{"formula": "Y2Ni2Cu", "sg": "C2/c", "xc": "DFT-r2SCAN", "ε1 at 633 nm": -2.5, "imaginary part of the dielectric constant at a wavelength of 633 nm": 19}